{"compound": "heterobilayer of SnSSe over PtSe₂, stacked AbC CaB, with atomic planes Se, Sn, S from the bottom up in the upper layer", "system": "site letters run upward, cations lowercase and anions uppercase, layers constrained to equal in-plane lattice constants", "method": "r2SCAN+rVV10", "remark": "not checked against measurements", "energy relative to AbC AbC stacking [meV per unit cell]": 82.80, "interlayer spacing between the facing atomic planes [Å]": 3.822, "electrostatic potential step (vacuum above minus below) [mV]": -243.7}
{"compound": "a bilayer of BiTeBr (Te-Bi-Br from the bottom) in AbC CaB stacking", "system": "sites lettered from the bottom, anions in capitals", "method": "r2SCAN+rVV10", "remark": "not checked against measurements", "energy relative to AbC AbC stacking [meV per unit cell]": 84.67, "interlayer spacing between the facing atomic planes [Å]": 3.946, "electrostatic potential step (vacuum above minus below) [mV]": -1569.9}
{"compound": "a parallel bilayer of MgBr2 on SnSe2 in AbC BcA stacking", "system": "sites lettered from the bottom, anions in capitals, strained to a common lattice", "method": "rev-vdW-DF2", "remark": "not checked against measurements; sensitive to the choice of valence shells", "energy relative to AbC AbC stacking [meV per unit cell]": 5.36, "interlayer spacing between the facing atomic planes [Å]": 3.246}
{"compound": "heterobilayer of SnSSe over HfSe₂, stacked AbC CaB, with atomic planes S, Sn, Se from the bottom up in the upper layer", "system": "site letters run upward, cations lowercase and anions uppercase, layers constrained to equal in-plane lattice constants", "method": "optB86b-vdW", "remark": "not checked against measurements; sensitive to the choice of valence shells", "energy relative to AbC AbC stacking [meV per unit cell]": 92.49, "interlayer spacing between the facing atomic planes [Å]": 3.640}
{"compound": "heterobilayer of SnSSe over SnS₂, stacked AbC CaB, with atomic planes S, Sn, Se from the bottom up in the upper layer", "system": "site letters run upward, cations lowercase and anions uppercase, layers constrained to equal in-plane lattice constants", "method": "r2SCAN+rVV10", "remark": "not checked against measurements", "energy relative to AbC AbC stacking [meV per unit cell]": 78.04, "interlayer spacing between the facing atomic planes [Å]": 3.766, "electrostatic potential step (vacuum above minus below) [mV]": 299.6}